Relaxed structures from a DFT study of B on N's site in BN (F-43m)

They can include metastable forms, forms that only their symmetry keeps from distorting, and reference structures, such as a clean host or a free molecule. Many lattices were held, and may come from another functional. Learned potentials proposed many of the starting structures, and made any amorphous part.

A supercell with the defect (109 B and 107 N atoms, charge +1, net moment 3 μB), relaxed in HSE06:
216
Lattice="0 10.8294 0 -10.8294 0 0 0 0 10.8294" pbc="T T T"
B -3.621 0 0
B -5.417 1.807 -0.001
B -1.804 1.817 0.001
B -3.612 3.612 -0.001
B -9.022 5.412 -0.001
B -7.217 7.218 -0.001
B 0 7.208 0
B -9.013 9.025 0.001
N -9.913 0.916 0.901
N -6.317 0.903 0.902
N -2.721 0.916 0.904
N -8.117 2.712 0.902
N -4.517 2.712 0.903
N -0.902 2.709 0.902
N -9.926 4.512 0.902
N -6.317 4.512 0.903
N -2.708 4.512 0.902
N -8.117 6.312 0.903
N -4.517 6.312 0.902
N -0.902 6.315 0.902
N -9.913 8.108 0.904
N -6.317 8.121 0.902
N -2.721 8.108 0.901
N -8.12 9.927 0.902
N -4.514 9.927 0.902
B -0.903 9.927 0.903
B -9.013 0 1.804
B -5.419 0.002 1.807
B -7.217 1.807 1.806
B -3.63 1.825 1.815
B 0 1.817 1.804
B -9.022 3.612 1.806
B -5.418 3.614 1.807
B -1.807 3.614 1.807
B -10.828 5.411 1.807
B -7.216 5.411 1.807
B -3.612 5.412 1.806
B -9.005 7.2 1.814
B -5.417 7.218 1.806
B -1.804 7.208 1.804
B -7.215 9.023 1.807
B -3.621 9.025 1.804
B -1.9 0.095 1.9
B -10.734 8.93 1.9
N -8.121 0.902 2.707
N -4.517 0.906 2.711
N -0.904 0.916 2.721
N -9.927 2.708 2.707
N -6.318 2.709 2.708
N -2.711 2.712 2.711
N -8.121 4.511 2.708
N -4.513 4.514 2.708
N -0.902 4.512 2.708
N -9.923 6.312 2.711
N -6.316 6.316 2.708
N -2.707 6.317 2.707
N -8.117 8.119 2.711
N -4.513 8.122 2.707
N -0.901 8.108 2.721
N -9.913 9.926 2.721
N -6.317 9.927 2.708
N -2.721 9.928 2.721
B -7.217 0.001 3.612
B -3.63 0.01 3.63
B 0 0 3.622
B -9.024 1.806 3.61
B -5.42 1.81 3.614
B -1.815 1.825 3.63
B -7.22 3.61 3.612
B -3.614 3.615 3.614
B 0.001 3.612 3.612
B -9.02 5.409 3.614
B -5.415 5.415 3.612
B -1.806 5.413 3.612
B -10.82 7.2 3.63
B -7.214 7.215 3.614
B -3.61 7.219 3.61
B -9.005 9.015 3.63
B -5.417 9.024 3.612
B -1.804 9.025 3.621
N -9.927 0.902 4.513
N -6.318 0.903 4.513
N -2.711 0.906 4.517
N -8.122 2.707 4.512
N -4.514 2.709 4.514
N -0.903 2.712 4.517
N -9.926 4.511 4.513
N -6.317 4.512 4.513
N -2.708 4.514 4.513
N -8.12 6.316 4.514
N -4.512 6.318 4.512
N -0.902 6.312 4.517
N -9.923 8.119 4.517
N -6.316 8.121 4.513
N -2.707 8.122 4.513
N -8.117 9.927 4.517
N -4.517 9.927 4.517
N -0.902 9.927 4.514
B -9.022 0.001 5.417
B -5.418 0.002 5.418
B -1.807 0.002 5.419
B -7.219 1.807 5.415
B -3.614 1.809 5.42
B 0.001 1.807 5.417
B -9.023 3.61 5.415
B -5.416 3.611 5.416
B -1.807 3.614 5.418
B -10.827 5.411 5.418
B -7.218 5.413 5.416
B -3.612 5.415 5.415
B -9.02 7.215 5.42
B -5.415 7.218 5.415
B -1.806 7.218 5.417
B -10.828 9.023 5.419
B -7.216 9.022 5.418
B -3.612 9.024 5.417
N -8.121 0.903 6.316
N -4.513 0.903 6.318
N -0.902 0.903 6.317
N -9.926 2.709 6.316
N -6.317 2.708 6.317
N -2.708 2.709 6.318
N -8.122 4.512 6.317
N -4.513 4.512 6.317
N -0.903 4.512 6.317
N -9.926 6.316 6.318
N -6.317 6.317 6.317
N -2.708 6.316 6.316
N -8.121 8.121 6.318
N -4.513 8.121 6.316
N -0.902 8.121 6.317
N -9.926 9.927 6.317
N -6.317 9.927 6.317
N -2.708 9.927 6.317
B -10.828 0.002 7.215
B -7.216 0.002 7.216
B -3.612 0.001 7.217
B -9.02 1.81 7.214
B -5.415 1.807 7.22
B -1.805 1.807 7.217
B -10.827 3.614 7.216
B -7.218 3.611 7.218
B -3.612 3.61 7.22
B -9.023 5.415 7.219
B -5.416 5.413 7.218
B -1.807 5.411 7.216
B -7.22 7.218 7.219
B -3.614 7.215 7.214
B 0.001 7.218 7.217
B -9.022 9.024 7.217
B -5.418 9.022 7.216
B -1.807 9.023 7.215
N -9.923 0.906 8.117
N -6.316 0.903 8.121
N -2.707 0.902 8.121
N -8.12 2.709 8.12
N -4.512 2.707 8.122
N -0.902 2.712 8.117
N -9.926 4.513 8.121
N -6.317 4.512 8.122
N -2.708 4.511 8.121
N -8.122 6.318 8.122
N -4.514 6.316 8.12
N -0.903 6.312 8.117
N -9.927 8.122 8.121
N -6.318 8.121 8.121
N -2.711 8.119 8.117
N -8.117 9.927 8.117
N -4.517 9.927 8.117
N -0.902 9.927 8.12
B -9.005 0.01 9.005
B -5.417 0.001 9.022
B -1.804 0 9.013
B -10.82 1.825 9.005
B -7.214 1.81 9.02
B -3.61 1.806 9.024
B -9.02 3.615 9.02
B -5.415 3.61 9.023
B -1.806 3.612 9.022
B -7.219 5.415 9.023
B -3.614 5.409 9.02
B 0.001 5.412 9.022
B -9.024 7.219 9.024
B -5.42 7.215 9.02
B -1.815 7.2 9.005
B -7.217 9.024 9.022
B -3.63 9.015 9.005
B 0 9.025 9.013
N -8.117 0.906 9.923
N -4.513 0.902 9.927
N -0.901 0.916 9.913
N -9.923 2.712 9.923
N -6.316 2.709 9.926
N -2.707 2.708 9.927
N -8.121 4.513 9.926
N -4.513 4.511 9.926
N -0.902 4.512 9.926
N -9.927 6.317 9.927
N -6.318 6.316 9.926
N -2.711 6.312 9.923
N -8.121 8.122 9.927
N -4.517 8.119 9.923
N -0.904 8.108 9.913
N -9.913 9.928 9.913
N -6.317 9.927 9.926
N -2.721 9.926 9.913
B -10.735 0.095 10.735
B -1.9 8.93 10.734
B -7.215 0.002 10.828
B -9.005 1.825 10.82
B -10.828 3.614 10.828
B -7.216 3.613 10.827
B -5.418 5.411 10.827
B -1.807 5.411 10.828
B -3.63 7.2 10.82
B -5.419 9.023 10.828
